Computed values

r2SCAN molecular dynamics gives the recoil ejection of SiF from the surface of H-passivated Si(110) (one H per top-layer Si) after substitution of F for H at 4.8 nm⁻² (kick along the outward normal to the group SiF as a whole, which has 3 Si-Si bonds to the surface and whose Si lies 1.29 Å below the highest atom, 1.25 nm² cell at 0 K, one trajectory after a recoil of 9.502 eV) a net spin moment inside the atomic spheres of the SiF at 101.49 fs of 0.14 μ_B.